First-principles data

When FeB-type BHf (spin-orbit: if heavy) is calculated with the Boltzmann equation for a metal (r²SCAN, scaled by Ziman's formula, with PBEsol's spin-orbit correction), the phonon-limited resistivity at 77 K from the Ziman formula (r2SCAN, including any spin-orbit correction) is 2.19 uOhm cm.
When Ir$_{2}$RhSn$_{3}$ [Amm2, No. 38] (spin-orbit: if heavy) is calculated with the Boltzmann equation for a metal (r²SCAN, scaled by Ziman's formula, with PBEsol's spin-orbit correction), the phonon-limited resistivity at 77 K from the Ziman formula (r2SCAN, including any spin-orbit correction) is 1.25 uOhm cm.
We ran the Boltzmann equation for a metal (r²SCAN, scaled by Ziman's formula, with PBEsol's spin-orbit correction) on Ti5Sn3O [P63/mcm] (spin-orbit: if heavy) and found that its phonon-limited resistivity at 77 K from the Ziman formula (r2SCAN, including any spin-orbit correction) is 10.86 uOhm cm.
We ran the Boltzmann equation for a metal (r²SCAN, scaled by Ziman's formula, with PBEsol's spin-orbit correction) on Ga$_{2}$Nb$_{2}$Ta [P4/mbm, No. 127] (spin-orbit: if heavy) and found that its phonon-limited resistivity at 77 K from the Ziman formula (r2SCAN, including any spin-orbit correction) is 2.80 uOhm cm.
We ran the Boltzmann equation for a metal (r²SCAN, scaled by Ziman's formula, with PBEsol's spin-orbit correction) on Hf$_{2}$NZr [Cmmm, No. 65] and found that its phonon-limited resistivity at 77 K from the Ziman formula (r2SCAN, including any spin-orbit correction) is 3.48 uOhm cm.
When D03 TaW$_{3}$ is calculated with the Boltzmann equation for a metal (r²SCAN, scaled by Ziman's formula, with PBEsol's spin-orbit correction), the phonon-limited resistivity at 77 K from the Ziman formula (r2SCAN, including any spin-orbit correction) is 0.67 uOhm cm.
When GePt$_{6}$Y$_{2}$ [C2/m, No. 12] is calculated with the Boltzmann equation for a metal (r²SCAN, scaled by Ziman's formula, with PBEsol's spin-orbit correction), the phonon-limited resistivity at 77 K from the Ziman formula (r2SCAN, including any spin-orbit correction) is 6.10 uOhm cm.
When As$_{2}$SeTa$_{3}$ [P$\bar{6}$2m, No. 189] (spin-orbit: if heavy) is calculated with the Boltzmann equation for a metal (r²SCAN, scaled by Ziman's formula, with PBEsol's spin-orbit correction), the phonon-limited resistivity at 77 K from the Ziman formula (r2SCAN, including any spin-orbit correction) is 3.17 uOhm cm.
When AsSe$_{4}$Te [C2/m, No. 12] is calculated with the Boltzmann equation for a metal (r²SCAN, scaled by Ziman's formula, with PBEsol's spin-orbit correction), the phonon-limited resistivity at 77 K from the Ziman formula (r2SCAN, including any spin-orbit correction) is 17.15 uOhm cm.
We ran the Boltzmann equation for a metal (r²SCAN, scaled by Ziman's formula, with PBEsol's spin-orbit correction) on SiSnY [Cmcm, No. 63] (spin-orbit: if heavy) and found that its phonon-limited resistivity at 77 K from the Ziman formula (r2SCAN, including any spin-orbit correction) is 3.13 uOhm cm.
We ran the Boltzmann equation for a metal (r²SCAN, scaled by Ziman's formula, with PBEsol's spin-orbit correction) on Co3SnGe2 [P6/mmm] (spin-orbit: if heavy) and found that its phonon-limited resistivity at 77 K from the Ziman formula (r2SCAN, including any spin-orbit correction) is 1.42 uOhm cm.
When GaPt$_{5}$Zn$_{4}$ [Cmmm, No. 65] (spin-orbit: if heavy) is calculated with the Boltzmann equation for a metal (r²SCAN, scaled by Ziman's formula, with PBEsol's spin-orbit correction), the phonon-limited resistivity at 77 K from the Ziman formula (r2SCAN, including any spin-orbit correction) is 1.03 uOhm cm.